DFT results

| compound | system | theory | remark | result |
|---|---|---|---|---|
| fluorinated monoclinic HfO2(-111), with 18.3 F per nm² | ligand transfer F* + AlCl(CH3)2 → Cl* + AlF(CH3)2, which hands Cl to a top Hf atom (originally bonded to 5 F and 3 O; already with 1 Cl in place of as many F), 1.31 nm² cell | r2SCAN+rVV10 | the ligand ends on another atom; the starting surface has a lower form; the surface is metastable, as it has a lower form | ΔZPE of reaction (separated reactants → separated products) -0.01 eV |
| amorphous oxide with a metal composition of In:Ga:Zn = 5:1:3 | Ga atom (neighbours O at 1.79, 1.84 and 1.84 Å; nearest metal In at 3.01 Å; 2.13 Å from the defect) with the most spin in its sphere at an O vacancy (charge +1; the missing O was bonded to 2 In, 1 Ga and 1 Zn; nearest metals Ga at 2.1 Å, In at 2.2 Å, In at 2.5 Å, Zn at 2.5 Å and In at 3.5 Å) | LAK on r2SCAN geometries | not checked against measurements; a learned potential made the glass; the structure isn't a minimum in HSE06; it may ionize in a larger cell; the isotropic part lacks core polarization; this form is never the stable one in HSE06 | isotropic average Tr(A)/3 of the ⁶⁹Ga hyperfine tensor 585 MHz; smallest-magnitude principal value of the ⁶⁹Ga hyperfine tensor 547 MHz; intermediate-magnitude principal value of the ⁶⁹Ga hyperfine tensor 550 MHz; principal ⁶⁹Ga hyperfine coupling constant of largest magnitude 659 MHz |
| amorphous InGaZnO4 | O atom (bonded to 3 In and 1 Zn; 2.86 Å from the defect) at interstitial H (charge -1; as a hydroxyl; nearest metals Zn at 2.4 Å, Ga at 2.4 Å, Zn at 2.7 Å, In at 3.1 Å and In at 3.3 Å) | r²SCAN | not checked against measurements; a learned potential made the glass; metals trap two of the electrons, and in HSE06 such forms are almost never as stable as charge +1; includes a lasting rearrangement of the glass; without the cell's charged background, about 0.2 eV higher per unit of positive charge; with the core hole its sign may differ | initial-state O 1s core-level binding energy shift relative to the O average in the defect-free film 0.25 eV; initial-state ΔBE(O 1s) vs. the same atom without the defect -0.02 eV |
| freestanding (011)-oriented monoclinic ZrO2 (P21/c) thin film with a thickness of 8 cation layers | ε∥ = -3% (biaxial), no surface passivation | r2SCAN+rVV10 | not checked against measurements; the k-mesh can miss a band edge | ionisation potential averaged over the two faces 7.23 eV; electron affinity averaged over both surfaces 2.96 eV; calculated VBM–CBM gap (counting any surface states) 4.26 eV |